Simulation summary

Compound, System, Theory, Remark, Result
gaseous Ti(OiPr)⁺, "triplet, cation of: isopropoxotitanium", ωB97X-D3(BJ), -, zero-point energy correction 2.682 eV
gaseous RhI4, name: rhodium tetraiodide, ωB97X-D3(BJ), -, zero-point energy correction 0.074 eV; lowest normal-mode frequency (harmonic) 30 cm^-1; highest harmonic frequency 284 cm^-1
gaseous ZrI4⁺, "doublet, cation of: zirconium tetraiodide", ωB97X-D3(BJ), -, zero-point energy correction 0.078 eV; lowest normal-mode frequency (harmonic) 33 cm^-1; highest harmonic frequency 322 cm^-1
gaseous Sn(SH)3⁺, "singlet, cation of: tris(sulfanyl)tin", ωB97X-D3(BJ), -, zero-point energy correction 0.794 eV; lowest normal-mode frequency (harmonic) 94 cm^-1; highest harmonic frequency 2725 cm^-1
gaseous AgBr⁻, "doublet, anion of: silver monobromide", ωB97X-D3(BJ), -, zero-point energy correction 0.010 eV; ω_e 167 cm^-1
gaseous InCl2(NEtMe)⁺, "doublet, cation of: dichloro(ethylmethylamido)indium", ωB97X-D3(BJ), the ion is at best metastable, zero-point energy correction 3.027 eV
gaseous TaCl3(NEtMe), name: trichloro(ethylmethylamido)tantalum, ωB97X-D3(BJ), -, zero-point energy correction 3.129 eV
gaseous YH2⁻, "singlet, anion of: yttrium dihydride", ωB97X-D3(BJ), -, zero-point energy correction 0.180 eV
gaseous TaI⁻, "quartet, anion of: tantalum monoiodide", ωB97X-D3(BJ), -, zero-point energy correction 0.010 eV; ω_e 154 cm^-1
gaseous Nb(NtBu)(NEt2)⁻, "doublet, anion of: (tert-butylimido)(diethylamido)niobium", ωB97X-D3(BJ), a ground state's spin is unsure, zero-point energy correction 7.177 eV
gaseous SnCl3⁻, "singlet, anion of: tin trichloride", ωB97X-D3(BJ), -, zero-point energy correction 0.074 eV
gaseous ZrCp2Cl, name: chlorobis(cyclopentadienyl)zirconium, ωB97X-D3(BJ), -, zero-point energy correction 4.666 eV
gaseous TaO⁺, "triplet, cation of: tantalum monoxide", ωB97X-D3(BJ), -, zero-point energy correction 0.070 eV; ω_e 1127 cm^-1
gaseous Ir(NH2)3⁺, "doublet, cation of: triamidoiridium", ωB97X-D3(BJ), -, zero-point energy correction 2.203 eV
gaseous LaHCl2, name: dichlorohydridolanthanum, ωB97X-D3(BJ), -, zero-point energy correction 0.167 eV
gaseous ZrCl(NH2)2, name: diamidochlorozirconium, ωB97X-D3(BJ), -, zero-point energy correction 1.354 eV; lowest normal-mode frequency (harmonic) 74 cm^-1; highest harmonic frequency 3644 cm^-1
gaseous GaCl2(dmae), name: dichloro(2-dimethylaminoethoxo)gallium, ωB97X-D3(BJ), -, zero-point energy correction 4.085 eV
gaseous GeCl3(NC4H8), name: trichloro(pyrrolidino)germane, ωB97X-D3(BJ), -, zero-point energy correction 3.407 eV
gaseous CrCp⁺, "quintet, cation of: (cyclopentadienyl)chromium", ωB97X-D3(BJ), -, zero-point energy correction 2.259 eV
gaseous La(tBu)Cl2⁺, "doublet, rearranged, cation of: (tert-butyl)dichlorolanthanum", ωB97X-D3(BJ), -, zero-point energy correction 3.284 eV
gaseous Cu(OAc), name: (acetato)copper, ωB97X-D3(BJ), -, zero-point energy correction 1.386 eV; highest harmonic frequency 3190 cm^-1
gaseous GaCl3(PMe3)⁺, "doublet, cation of: trichloro(trimethylphosphine)gallium", ωB97X-D3(BJ), -, zero-point energy correction 3.215 eV
gaseous Ti(NCO)4, name: tetrakis(isocyanato)titanium, ωB97X-D3(BJ), -, zero-point energy correction 1.471 eV
gaseous SiHF2Br⁺, "doublet, cation of: bromodifluorosilane", ωB97X-D3(BJ), -, zero-point energy correction 0.425 eV; lowest normal-mode frequency (harmonic) 68 cm^-1; highest harmonic frequency 2409 cm^-1
gaseous ZrH, name: zirconium monohydride, ωB97X-D3(BJ), a ground state's spin is unsure, zero-point energy correction 0.097 eV; ω_e 1557 cm^-1
gaseous Ru(CO)3(OH2), name: aquatricarbonylruthenium, ωB97X-D3(BJ), -, zero-point energy correction 1.373 eV
gaseous SnHEt2⁺, "singlet, cation of: diethylhydridotin", ωB97X-D3(BJ), -, zero-point energy correction 3.731 eV
gaseous SeMe(iPr), name: isopropyl(methyl)selenium, ωB97X-D3(BJ), -, zero-point energy correction 3.603 eV
gaseous PhCN⁻, "doublet, anion of: benzonitrile", ωB97X-D3(BJ), -, zero-point energy correction 2.608 eV
gaseous RhCp(CO)(NMe3)⁻, "doublet, anion of: carbonyl(cyclopentadienyl)(trimethylamine)rhodium", ωB97X-D3(BJ), -, zero-point energy correction 5.759 eV
gaseous GeBrI3⁺, "doublet, rearranged, cation of: bromotriiodogermane", ωB97X-D3(BJ), -, zero-point energy correction 0.093 eV; lowest normal-mode frequency (harmonic) 51 cm^-1; highest harmonic frequency 375 cm^-1
gaseous GeEt⁺, "singlet, cation of: ethylgermanium", ωB97X-D3(BJ), -, zero-point energy correction 1.721 eV; lowest normal-mode frequency (harmonic) 156 cm^-1; highest harmonic frequency 3208 cm^-1